Simulation summary

Task: estimate the r2SCAN+rVV10 result for O adsorbed on clean Ir(111), coverage 11.8 nm⁻² (0.76 nm² cell) (remark: a rebuilt layer, which a real surface needn't reach).
Answer: mean Bader charge per added oxygen atom bonded to 3 Ir -0.80 e and r(O-Ir), average bond length for added O atoms bonded to 3 Ir 2.023 angstrom

Q: What does r2SCAN+rVV10 give for Ge(110) bearing one H per top Ge atom, following adsorption of 0.7 HF per nm² (1.36 nm² cell) (remark: a rebuilt layer, which a real surface needn't reach)?
A: The mean Bader charge per added hydrogen atom bonded to 1 Ge is -0.35 e and the r(H-Ge), average bond length for added H atoms bonded to 1 Ge is 1.547 angstrom.

Task: estimate the r2SCAN+rVV10 result for the surface obtained from bare monoclinic WO$_3$(001) by removing 5.5 O per nm² and filling the vacated sites with S (1.08 nm² cell).
Answer: mean Bader charge per added sulfur atom bonded to 1 W -0.52 e and r(S-W), average bond length for added S atoms bonded to 1 W 2.122 angstrom

Task: estimate the r2SCAN+rVV10 result for initially bare monoclinic HfO2(-111), after adsorbing 10.7 HBr per nm² (1.31 nm² cell) (remark: a rebuilt layer, which a real surface needn't reach).
Answer: mean Bader charge per added bromine atom bonded to 1 H -0.19 e and r(Br-H), average bond length for added Br atoms bonded to 1 H 1.443 angstrom

Task: estimate the r2SCAN+rVV10 result for amorphous Si2N2O with 1.7 NH2, 3.4 OH and 3.4 NH per nm², after adsorbing 3.4 HF per nm² (1.18 nm² cell) (remark: a rebuilt layer, which a real surface needn't reach; one patch of a glass that a learned potential made; the starting surface has a lower form).
Answer: mean Bader charge per added hydrogen atom bonded to 1 N 0.42 e and r(H-N), average bond length for added H atoms bonded to 1 N 1.013 angstrom

Q: What does r2SCAN+rVV10 give for β-Si$_3$N$_4$(10$\bar{1}$0) with 4.5 NH$_2$ and 4.5 NH per nm², in which F has replaced 0.8 NH$_2$ per nm² (1.32 nm² cell)?
A: The mean Bader charge per added fluorine atom bonded to 1 Si is -0.89 e and the r(F-Si), average bond length for added F atoms bonded to 1 Si is 1.617 angstrom.

Q: What does r2SCAN+rVV10 give for Br-substituted rutile SnO$_2$(110) (initially bare, 2.3 O/nm² replaced, 2 Br per O) (1.29 nm² cell) (remark: sensitive to the slab's thickness)?
A: The mean Bader charge per added bromine atom bonded to 2 Sn is -0.46 e and the r(Br-Sn), average bond length for added Br atoms bonded to 2 Sn is 2.631 angstrom.

Q: What does r2SCAN+rVV10 give for hexagonal La$_2$O$_3$(0001) dosed from the pristine state to 1.7 adsorbed HCl per nm² (1.20 nm² cell)?
A: The mean Bader charge per added hydrogen atom bonded to 1 O is 0.56 e and the r(H-O), average bond length for added H atoms bonded to 1 O is 0.964 angstrom.

Q: What does r2SCAN+rVV10 give for 4H-SiC(0001), with one H on each top Si atom, after adsorbing 6.1 HCl per nm² (0.98 nm² cell) (remark: a rebuilt layer, which a real surface needn't reach; on the hexagonally stacked one of this polytype's two terraces)?
A: The mean Bader charge per added hydrogen atom bonded to 1 Si is -0.71 e and the r(H-Si), average bond length for added H atoms bonded to 1 Si is 1.474 angstrom.